Computed values

## 2H-WSe2, P-N pair (PSe–NSe), 2H stacking, cell parameters taken from experiment, defect charge 0
r²SCAN results
Bader charge of Se (one atom 3.5 Å from the defect's centre): -0.52 e
Bader charge of W (one atom 3.6 Å from the defect's centre): 1.09 e
Bader charge of Se (one atom 4.0 Å from the defect's centre): -0.56 e
Bader charge of Se (mean over 2 atoms 4.3 Å from the defect's centre): -0.56 e
Bader charge of Se (mean over 2 atoms 4.4 Å from the defect's centre): -0.55 e
Bader charge of Se (one atom 4.9 Å from the defect's centre): -0.55 e